{"compound": "AlGaFe₂", "space_group": "P4/mmm, no. 123", "method": "PBEsol", "density of states at the Fermi energy [states/eV per atom]": 1.140, "mean carrier speed at the Fermi energy [10⁵ m/s]": 2.605, "spin polarization near the Fermi level [%]": -75.99, "largest local magnetic moment (spin contribution) [μB]": 0.755}
{"compound": "WZrC₂", "space_group": "P4/mmm, no. 123", "system": "in the unit cell of ZrTaC₂", "method": "r2SCAN", "density of states at the Fermi energy [states/eV per atom]": 0.367, "mean carrier speed at the Fermi energy [10⁵ m/s]": 7.384, "G_VRH [GPa]": 178.7, "VRH-averaged elastic modulus E [GPa]": 433.5, "stiffness matrix element C11 [GPa]": 473.6, "stiffness matrix element C12 [GPa]": 179.1}
{"compound": "TlInNSb", "space_group": "P3m1, no. 156", "method": "r2SCAN+rVV10", "density of states at the Fermi energy [states/eV per atom]": 0.377}
{"compound": "SnSiGe₂", "space_group": "P3m1, no. 156", "system": "+1% (0001) biaxial strain", "method": "PBE", "density of states at the Fermi energy [states/eV per atom]": 0.059, "energy relative to the unstrained structure [meV per atom]": 2.085, "half-trace of the in-plane stress tensor (compression negative) [GPa]": 1.310}
{"compound": "Sn₂PI", "space_group": "Pmc2₁, no. 26", "system": "(100) plane strained biaxially by -2.25%, remaining dimensions unchanged", "method": "rev-vdW-DF2", "density of states at the Fermi energy [states/eV per atom]": 0.242, "energy relative to the unstrained structure [meV per atom]": 4.859, "half-trace of the in-plane stress tensor (compression negative) [GPa]": -1.171}
{"compound": "silver indium telluride (AgInTe₂)", "space_group": "P3m1, no. 156", "method": "LDA", "density of states at the Fermi energy [states/eV per atom]": 0.178, "mean carrier speed at the Fermi energy [10⁵ m/s]": 2.363}
{"compound": "Si2CGe", "space_group": "R3m", "system": "+1.5% uniaxial strain along [0001]", "method": "PBE", "density of states at the Fermi energy [states/eV per atom]": 0.227, "mean carrier speed at the Fermi energy [10⁵ m/s]": 7.626, "energy relative to the unstrained structure [meV per atom]": 1.535, "σ (uniaxial, tension positive) [GPa]": 2.325}
{"compound": "nickel monosilicide (NiSi)", "space_group": "Pmmn, no. 59", "method": "LDA", "density of states at the Fermi energy [states/eV per atom]": 0.266, "mean carrier speed at the Fermi energy [10⁵ m/s]": 5.828}